Simulation summary

compound; method; E_v(film) - E_v(substrate) [eV]; E_c(film) - E_c(substrate) [eV]
rhombohedral ZnPdF₆ (011̄2)/monoclinic TaON (100) heterointerface; r2SCAN+rVV10 with HSE06 band edges; -2.25; -1.43